Simulation summary

substitutional Cl at the Al site of the Σ5 (310)[001] symmetric tilt grain boundary in CsCl-type IrAl, one Al atom replaced by solute per 0.85 nm² of GB, 0.8 Å from the boundary plane by r2SCAN (remark: not checked against measurements; the solute relaxes over 1 Å off that site) → E_seg relative to a substitutional site in bulk IrAl (negative if bound) -2.81 eV